Computed values

* TaN (tantalum(III) nitride) (P-6m2), B hopping between interstitial positions, at rest B takes a site of N and pushes that atom out, in the slowest direction, along [001]: r2SCAN + harmonic transition-state theory (remark: not checked against measurements; the path seems to pass a lower site, so the real barrier is higher; most of the impurity would be trapped at vacancies, so a measured diffusivity would be lower; reaching this path from the most stable site may cost more) log10 of the diffusion coefficient in m²/s at 100 °C -44.0, log10 of the diffusion coefficient in m²/s at 400 °C -27.4, log10 of the diffusion coefficient in m²/s at 800 °C -19.6, Arrhenius activation energy Ea of diffusion at 400 °C 2.77 eV, log₁₀ of the diffusivity prefactor in m²/s at 400 °C -6.7
* Ir (iridium) (Fm-3m), He hopping between interstitial positions: PBEsol + harmonic transition-state theory on rescaled r2SCAN geometries and vibrations (remark: not checked against measurements; most of the impurity would be trapped at vacancies, so a measured diffusivity would be lower) log10 of the diffusion coefficient in m²/s at 100 °C -9.8, log10 of the diffusion coefficient in m²/s at 400 °C -8.7, log10 of the diffusion coefficient in m²/s at 800 °C -8.3, Arrhenius activation energy Ea of diffusion at 400 °C 0.17 eV, log₁₀ of the diffusivity prefactor in m²/s at 400 °C -7.4
* Rh (Fm-3m), Br migration by the interstitial mechanism: RPBE + harmonic transition-state theory on rescaled r2SCAN geometries and vibrations (remark: not checked against measurements; the small cell strains the interstitial, raising its energy; the small cell strains the saddle, raising its energy; most of the impurity would be trapped at vacancies, so a measured diffusivity would be lower) log10 of the diffusion coefficient in m²/s at 100 °C -22.3, log10 of the diffusion coefficient in m²/s at 400 °C -14.9, log10 of the diffusion coefficient in m²/s at 800 °C -11.5, Arrhenius activation energy Ea of diffusion at 400 °C 1.23 eV, log₁₀ of the diffusivity prefactor in m²/s at 400 °C -5.7
* Ni2Al3 (P-3m1), H hopping between interstitial positions, no tunneling, in the slowest direction, nearly isotropic: PBEsol + harmonic transition-state theory on rescaled r2SCAN geometries and vibrations (remark: not checked against measurements) log10 of the diffusion coefficient in m²/s at 100 °C -14.5, log10 of the diffusion coefficient in m²/s at 400 °C -10.7, log10 of the diffusion coefficient in m²/s at 800 °C -9.0, Arrhenius activation energy Ea of diffusion at 400 °C 0.61 eV, log₁₀ of the diffusivity prefactor in m²/s at 400 °C -6.1
* TiSi2 (titanium disilicide) (Cmcm), H hopping between interstitial positions, no tunneling, in the slowest direction, along [010]: RPBE + harmonic transition-state theory on rescaled r2SCAN geometries and vibrations (remark: not checked against measurements; most of the impurity would be trapped at vacancies, so a measured diffusivity would be lower) log10 of the diffusion coefficient in m²/s at 100 °C -15.1, log10 of the diffusion coefficient in m²/s at 400 °C -10.7, log10 of the diffusion coefficient in m²/s at 800 °C -8.7, Arrhenius activation energy Ea of diffusion at 400 °C 0.72 eV, log₁₀ of the diffusivity prefactor in m²/s at 400 °C -5.2
* TiAl (titanium monoaluminide) (P4/mmm), C hopping between interstitial positions, in the fastest direction, within the (001) plane: RPBE + harmonic transition-state theory on rescaled r2SCAN geometries and vibrations (remark: not checked against measurements; run without spin, though r2SCAN would give the crystal moments; reaching this path from the most stable site may cost more) log10 of the diffusion coefficient in m²/s at 100 °C -37.5, log10 of the diffusion coefficient in m²/s at 400 °C -23.4, log10 of the diffusion coefficient in m²/s at 800 °C -16.6, Arrhenius activation energy Ea of diffusion at 400 °C 2.38 eV, log₁₀ of the diffusivity prefactor in m²/s at 400 °C -5.5
* Ta2N (tantalum heminitride) (P-31m), O hopping between interstitial positions, in the slowest direction, along [001]: RPBE + harmonic transition-state theory on rescaled r2SCAN geometries and vibrations (remark: not checked against measurements) log10 of the diffusion coefficient in m²/s at 100 °C -30.7, log10 of the diffusion coefficient in m²/s at 400 °C -19.8, log10 of the diffusion coefficient in m²/s at 800 °C -14.8, Arrhenius activation energy Ea of diffusion at 400 °C 1.80 eV, log₁₀ of the diffusivity prefactor in m²/s at 400 °C -6.3
* Ti2N (dititanium nitride) (P42/mnm), H hopping between interstitial positions, no tunneling, in the slowest direction, within the (001) plane: r2SCAN+rVV10 + harmonic transition-state theory on rescaled r2SCAN geometries and vibrations (remark: not checked against measurements; rough, as the barrier is comparable to kT) log10 of the diffusion coefficient in m²/s at 100 °C -19.6, log10 of the diffusion coefficient in m²/s at 400 °C -13.9, log10 of the diffusion coefficient in m²/s at 800 °C -11.2, Arrhenius activation energy Ea of diffusion at 400 °C 0.96 eV, log₁₀ of the diffusivity prefactor in m²/s at 400 °C -6.7
* TiAl3 (titanium trialuminide) (I4/mmm), B hopping between interstitial positions, in the slowest direction, along [001]: RPBE + harmonic transition-state theory on rescaled r2SCAN geometries and vibrations (remark: not checked against measurements) log10 of the diffusion coefficient in m²/s at 100 °C -29.4, log10 of the diffusion coefficient in m²/s at 400 °C -18.5, log10 of the diffusion coefficient in m²/s at 800 °C -13.5, Arrhenius activation energy Ea of diffusion at 400 °C 1.81 eV, log₁₀ of the diffusivity prefactor in m²/s at 400 °C -5.0
* additional F atom in a-TaN, mean over cells, no tunneling: r2SCAN + harmonic transition-state theory (remark: not checked against measurements; an unconverged hop may be higher; leaves out a cell with no converged saddle; for H in metallic glasses such barriers are mostly above the measured ones; a learned potential made the glass; may be off by several orders of magnitude) log10 of the diffusion coefficient in m²/s at 25 °C -55.7, log10 of the diffusion coefficient in m²/s at 100 °C -45.8, log10 of the diffusion coefficient in m²/s at 400 °C -28.4
* TiSi (Pnma), C migration by the interstitial mechanism, in the fastest direction, along [010]: r2SCAN + harmonic transition-state theory (remark: not checked against measurements; reaching this path from the most stable site may cost more) log10 of the diffusion coefficient in m²/s at 100 °C -26.9, log10 of the diffusion coefficient in m²/s at 400 °C -17.9, log10 of the diffusion coefficient in m²/s at 800 °C -13.7, Arrhenius activation energy Ea of diffusion at 400 °C 1.50 eV, log₁₀ of the diffusivity prefactor in m²/s at 400 °C -6.7
* Ni (nickel) (Fm-3m), C hopping between interstitial positions, ferromagnetic: RPBE + harmonic transition-state theory (remark: this method missed its lab check on diffusivities) log10 of the diffusion coefficient in m²/s at 100 °C -27.2, log10 of the diffusion coefficient in m²/s at 400 °C -17.5, log10 of the diffusion coefficient in m²/s at 800 °C -13.0, Arrhenius activation energy Ea of diffusion at 400 °C 1.62 eV, log₁₀ of the diffusivity prefactor in m²/s at 400 °C -5.4
* CoSi (cobalt monosilicide) (P213), O hopping between interstitial positions: r2SCAN+rVV10 + harmonic transition-state theory on rescaled r2SCAN geometries and vibrations (remark: not checked against measurements; most of the impurity would be trapped at vacancies, so a measured diffusivity would be lower) log10 of the diffusion coefficient in m²/s at 100 °C -21.0, log10 of the diffusion coefficient in m²/s at 400 °C -14.6, log10 of the diffusion coefficient in m²/s at 800 °C -11.6, Arrhenius activation energy Ea of diffusion at 400 °C 1.06 eV, log₁₀ of the diffusivity prefactor in m²/s at 400 °C -6.6
* RuTi (Pm-3m), H hopping between interstitial positions, no tunneling: r2SCAN+rVV10 + harmonic transition-state theory on rescaled r2SCAN geometries and vibrations (remark: not checked against measurements) log10 of the diffusion coefficient in m²/s at 100 °C -11.6, log10 of the diffusion coefficient in m²/s at 400 °C -9.4, log10 of the diffusion coefficient in m²/s at 800 °C -8.4, Arrhenius activation energy Ea of diffusion at 400 °C 0.36 eV, log₁₀ of the diffusivity prefactor in m²/s at 400 °C -6.7
* AuAl2 (gold dialuminide) (Fm-3m), O hopping between interstitial positions: PBEsol + harmonic transition-state theory on rescaled r2SCAN geometries and vibrations (remark: not checked against measurements) log10 of the diffusion coefficient in m²/s at 100 °C -9.2, log10 of the diffusion coefficient in m²/s at 400 °C -8.3, log10 of the diffusion coefficient in m²/s at 800 °C -7.9, Arrhenius activation energy Ea of diffusion at 400 °C 0.15 eV, log₁₀ of the diffusivity prefactor in m²/s at 400 °C -7.2
* ZrN (zirconium(III) nitride) (Fm-3m), C hopping between interstitial positions, at rest C takes a site of N and pushes that atom out: PBEsol + harmonic transition-state theory on rescaled r2SCAN geometries and vibrations (remark: not checked against measurements; most of the impurity would be trapped at vacancies, so a measured diffusivity would be lower) log10 of the diffusion coefficient in m²/s at 100 °C -36.3, log10 of the diffusion coefficient in m²/s at 400 °C -23.2, log10 of the diffusion coefficient in m²/s at 800 °C -17.1, Arrhenius activation energy Ea of diffusion at 400 °C 2.18 eV, log₁₀ of the diffusivity prefactor in m²/s at 400 °C -6.8
* ScAl (Pm-3m), O hopping between interstitial positions: r2SCAN+rVV10 + harmonic transition-state theory on rescaled r2SCAN geometries and vibrations (remark: not checked against measurements) log10 of the diffusion coefficient in m²/s at 100 °C -38.1, log10 of the diffusion coefficient in m²/s at 400 °C -23.9, log10 of the diffusion coefficient in m²/s at 800 °C -17.3, Arrhenius activation energy Ea of diffusion at 400 °C 2.35 eV, log₁₀ of the diffusivity prefactor in m²/s at 400 °C -6.3
* an extra O atom in amorphous Ti42Si8N50, mean over cells, no tunneling: PBEsol + harmonic transition-state theory on rescaled r2SCAN geometries and vibrations (remark: not checked against measurements; a saddle's energy may be too low, if the glass itself settled; for H in metallic glasses such barriers are mostly above the measured ones; a learned potential made the glass; may be off by several orders of magnitude) log10 of the diffusion coefficient in m²/s at 25 °C -46.6, log10 of the diffusion coefficient in m²/s at 100 °C -38.6, log10 of the diffusion coefficient in m²/s at 400 °C -24.3
* VC (Fm-3m), H migration by the interstitial mechanism, no tunneling: PBEsol + harmonic transition-state theory on rescaled r2SCAN geometries and vibrations (remark: not checked against measurements; run without spin, though r2SCAN would give the crystal moments; most of the impurity would be trapped at vacancies, so a measured diffusivity would be lower) log10 of the diffusion coefficient in m²/s at 100 °C -9.7, log10 of the diffusion coefficient in m²/s at 400 °C -8.3, log10 of the diffusion coefficient in m²/s at 800 °C -7.6, Arrhenius activation energy Ea of diffusion at 400 °C 0.24 eV, log₁₀ of the diffusivity prefactor in m²/s at 400 °C -6.5
* NiAl (nickel monoaluminide) (Pm-3m), Ar hopping between interstitial positions: PBEsol + harmonic transition-state theory on rescaled r2SCAN geometries and vibrations (remark: not checked against measurements; the small cell strains the interstitial, raising its energy; the small cell strains the saddle, raising its energy; most of the impurity would be trapped at vacancies, so a measured diffusivity would be lower) log10 of the diffusion coefficient in m²/s at 100 °C -9.1, log10 of the diffusion coefficient in m²/s at 400 °C -8.3, log10 of the diffusion coefficient in m²/s at 800 °C -7.9, Arrhenius activation energy Ea of diffusion at 400 °C 0.14 eV, log₁₀ of the diffusivity prefactor in m²/s at 400 °C -7.2
* CuAl2 (copper dialuminide) (I4/mcm), S hopping between interstitial positions, in the fastest direction, along [001]: r2SCAN+rVV10 + harmonic transition-state theory on rescaled r2SCAN geometries and vibrations (remark: not checked against measurements; most of the impurity would be trapped at vacancies, so a measured diffusivity would be lower) log10 of the diffusion coefficient in m²/s at 100 °C -22.9, log10 of the diffusion coefficient in m²/s at 400 °C -15.3, log10 of the diffusion coefficient in m²/s at 800 °C -11.8, Arrhenius activation energy Ea of diffusion at 400 °C 1.26 eV, log₁₀ of the diffusivity prefactor in m²/s at 400 °C -5.9
* additional O atom in a-W2N, mean over cells, no tunneling: r2SCAN + harmonic transition-state theory (remark: not checked against measurements; a cell of the glass isn't fully settled; one hop may have a higher saddle; for H in metallic glasses such barriers are mostly above the measured ones; a learned potential made the glass; may be off by several orders of magnitude) log10 of the diffusion coefficient in m²/s at 25 °C -50.1, log10 of the diffusion coefficient in m²/s at 100 °C -41.3, log10 of the diffusion coefficient in m²/s at 400 °C -25.8
* W2C (tungsten hemicarbide) (P-31m), H hopping between interstitial positions, no tunneling, in the slowest direction, along [001]: r2SCAN+rVV10 + harmonic transition-state theory on rescaled r2SCAN geometries and vibrations (remark: not checked against measurements; most of the impurity would be trapped at vacancies, so a measured diffusivity would be lower; reaching this path from the most stable site may cost more) log10 of the diffusion coefficient in m²/s at 100 °C -20.7, log10 of the diffusion coefficient in m²/s at 400 °C -14.3, log10 of the diffusion coefficient in m²/s at 800 °C -11.5, Arrhenius activation energy Ea of diffusion at 400 °C 1.03 eV, log₁₀ of the diffusivity prefactor in m²/s at 400 °C -6.6
* TiN (titanium(III) nitride) (Fm-3m), He hopping between interstitial positions: RPBE + harmonic transition-state theory on rescaled r2SCAN geometries and vibrations (remark: not checked against measurements; most of the impurity would be trapped at vacancies, so a measured diffusivity would be lower) log10 of the diffusion coefficient in m²/s at 100 °C -15.6, log10 of the diffusion coefficient in m²/s at 400 °C -11.4, log10 of the diffusion coefficient in m²/s at 800 °C -9.4, Arrhenius activation energy Ea of diffusion at 400 °C 0.70 eV, log₁₀ of the diffusivity prefactor in m²/s at 400 °C -6.1